the gas-phase insertion ScBr3 + SiF2 → Sc(SiBrF2)Br2
functional: collision-limit rate theory on ωB97M-V//ωB97X-D3(BJ)
remark: this method missed its lab check on rates; no saddle was found, and the real rate may be far lower; a species has a lower isomer; one step's saddle wasn't found in DFT; may be far slower at low pressure; the bond is only partly broken in the product
log₁₀ of the upper-bound fraction of reactive collisions at 400 °C (infinite-pressure limit): -0.1

exchange reaction Ta(C<sub>2</sub>H<sub>5</sub>)F<sub>4</sub>(g) + Zn(C<sub>2</sub>H<sub>5</sub>)<sub>2</sub>(g) → Ta(C<sub>2</sub>H<sub>5</sub>)<sub>2</sub>F<sub>3</sub>(g) + Zn(C<sub>2</sub>H<sub>5</sub>)F(g)
functional: collision-limit rate theory on ωB97M-V//ωB97X-D3(BJ)
remark: not checked against measurements; no saddle was found, and the real rate may be far lower; one step's saddle wasn't found in DFT
log₁₀ of the upper-bound fraction of reactive collisions at 100 °C (infinite-pressure limit): -8.7
log₁₀ of the upper-bound fraction of reactive collisions at 200 °C (infinite-pressure limit): -6.9
log₁₀ of the upper-bound fraction of reactive collisions at 300 °C (infinite-pressure limit): -5.7
log₁₀ of the upper-bound fraction of reactive collisions at 400 °C (infinite-pressure limit): -4.9

gas-phase reaction Mo(NH<sub>2</sub>)Cl<sub>3</sub> + NH<sub>3</sub> → Mo(NH<sub>2</sub>)<sub>2</sub>Cl<sub>2</sub> + HCl
functional: collision-limit rate theory on ωB97M-V//ωB97X-D3(BJ)
remark: this method missed its lab check on rates; no saddle was found, and the real rate may be far lower; the pair may be trapped as a complex
log₁₀ of the upper-bound fraction of reactive collisions at 100 °C (infinite-pressure limit): -7.9
log₁₀ of the upper-bound fraction of reactive collisions at 200 °C (infinite-pressure limit): -6.2
log₁₀ of the upper-bound fraction of reactive collisions at 300 °C (infinite-pressure limit): -5.2
log₁₀ of the upper-bound fraction of reactive collisions at 400 °C (infinite-pressure limit): -4.4

gas-phase protolysis Cu(hfac)(vtms) + H2O2 → Cu(vtms)(OOH) + Hhfac, Hhfac: hexafluoroacetylacetone (enol), hfac: hexafluoroacetylacetonate, vtms: vinyltrimethylsilane, SiC5H12
functional: collision-limit rate theory on ωB97M-V//ωB97X-D3(BJ)
remark: this method missed its lab check on rates; no saddle was found, and the real rate may be far lower
log₁₀ of the upper-bound fraction of reactive collisions at 100 °C (infinite-pressure limit): -15.5
log₁₀ of the upper-bound fraction of reactive collisions at 200 °C (infinite-pressure limit): -11.9
log₁₀ of the upper-bound fraction of reactive collisions at 300 °C (infinite-pressure limit): -9.5
log₁₀ of the upper-bound fraction of reactive collisions at 400 °C (infinite-pressure limit): -7.8

gas-phase ligand exchange Ga(CH3)3 + Al(N(CH3)2)3 → Ga(N(CH3)2)(CH3)2 + Al(N(CH3)2)2(CH3)
functional: collision-limit rate theory on ωB97M-V//ωB97X-D3(BJ)
remark: not checked against measurements; no saddle was found, and the real rate may be far lower; the pair may be trapped as a complex
log₁₀ of the upper-bound fraction of reactive collisions at 100 °C (infinite-pressure limit): -1.2
log₁₀ of the upper-bound fraction of reactive collisions at 200 °C (infinite-pressure limit): -0.8
log₁₀ of the upper-bound fraction of reactive collisions at 300 °C (infinite-pressure limit): -0.6
log₁₀ of the upper-bound fraction of reactive collisions at 400 °C (infinite-pressure limit): -0.4

protolytic cleavage of a ligand from YCl<sub>3</sub> by HN(CH<sub>3</sub>)<sub>2</sub> yielding Y(N(CH<sub>3</sub>)<sub>2</sub>)Cl<sub>2</sub> and HCl in the gas phase
functional: collision-limit rate theory on ωB97M-V//ωB97X-D3(BJ)
remark: this method missed its lab check on rates; no saddle was found, and the real rate may be far lower; the pair may be trapped as a complex
log₁₀ of the upper-bound fraction of reactive collisions at 100 °C (infinite-pressure limit): -15.9
log₁₀ of the upper-bound fraction of reactive collisions at 200 °C (infinite-pressure limit): -12.7
log₁₀ of the upper-bound fraction of reactive collisions at 300 °C (infinite-pressure limit): -10.6
log₁₀ of the upper-bound fraction of reactive collisions at 400 °C (infinite-pressure limit): -9.2

protolytic cleavage of a ligand from IrCl(CO)<sub>3</sub> by (CH<sub>3</sub>)<sub>3</sub>CNH<sub>2</sub> yielding Ir((CH<sub>3</sub>)<sub>3</sub>CNH)(CO)<sub>3</sub> and HCl in the gas phase
functional: collision-limit rate theory on ωB97M-V//ωB97X-D3(BJ)
remark: this method missed its lab check on rates; no saddle was found, and the real rate may be far lower
log₁₀ of the upper-bound fraction of reactive collisions at 100 °C (infinite-pressure limit): -15.6
log₁₀ of the upper-bound fraction of reactive collisions at 200 °C (infinite-pressure limit): -12.7
log₁₀ of the upper-bound fraction of reactive collisions at 300 °C (infinite-pressure limit): -10.8
log₁₀ of the upper-bound fraction of reactive collisions at 400 °C (infinite-pressure limit): -9.4